Within Stillinger-Weber (force field), a two-dimensional structure of MoSSe (uniaxially strained in-plane by +1.5%, normal to a shortest lattice vector) is found to have an energy relative to the unstrained cell of 1.990 meV/atom and a uniaxial stress, positive in tension of 1.415 N/m.
Within MACE-MPA-0 (machine-learned potential), Hf$_{2}$ZrTi$_{3}$N$_{6}$ (Cm, no. 8) (biaxially strained by +2% in the (001) plane) is found to have a volume of 11 Å³/atom.
Within DFT-PBE, TaZrN$_{2}$ (P-6m2, no. 187) is found to have a formation energy of -1.2 eV/atom.
TaNb4N5 (R-3m) (at 16 GPa) was studied in DFT-PBEsol, where its change in volume equals -4.223 %.
SnRuAs2 (R3m) was studied in TPSS, where its density of states within about 0.2 eV of the Fermi level equals 0.621 states/eV per atom and its mean Fermi velocity equals 4.641 10⁵ m/s.
rhombohedral As1 Br1 Zn2 (R3m) was studied in PET-OMat-S (machine-learned potential) (remark: doubtful: it relaxed to a cell whose proportions differ from the given one's by over 8%; without LO-TO splitting), where its highest zone-center phonon frequency equals 258 cm-1.
Within DFT-r2SCAN, ZnGa$_{2}$GeO$_{6}$ (P-6m2, no. 187) is found to have a formation energy of -1.7 eV/atom.
Measurements on ZnSe (P63mc) find a density of 5.266 g/cm³ (wurtzite) and a = 4.003, c = 6.54 Å (wurtzite). wurtzite ZnSe (P63mc) was studied in r2SCAN+D3(BJ), where its density equals 5.356 g/cm³, its mean distance to the nearest neighbour equals 2.440 Å, its lattice constant a equals 3.977 Å, its lattice constant c equals 6.536 Å and its shortest distance from Zn to another atom equals 2.440 Å.
MgTe (F-43m) was studied in LDA (VWN), where its mean electron effective mass equals 0.16 m_e.
Within DFT-PBEsol, TiCo$_{2}$Mn (Fm-3m, no. 225) is found to have a net magnetic moment of 1.2 μB/atom.
half-Heusler NiTiSb was studied in AM05 (remark: without LO-TO splitting), where its highest zone-center phonon frequency equals 228 cm-1.
Within DFT-PBE, HfTi$_{2}$VO$_{8}$ (Pmmm, no. 47) (-3% uniaxial deformation along [001]) is found to have a density of states within about 0.4 eV of the Fermi level of 0.202 states/eV per atom, a spin polarisation near the Fermi level of 95.43 % and a largest spin moment on one atom of 1.133 μB.